Computed values

MACE-MPA-0 (machine-learned potential) gives NiPt3Pd2Au2 in Fmm2 (+0.75% biaxial strain parallel to (010)) a strain-induced change in total energy of 1.686 meV atom⁻¹ and a direction-averaged in-plane stress σ_ip (positive for tension) of 2.238 GPa.

PBE+U predicts that NaFe2Ge3O9 in P-1 has a lattice parameter a of 6.968 Å, a lattice parameter b of 7.720 Å and a c-axis lattice parameter of 7.737 Å.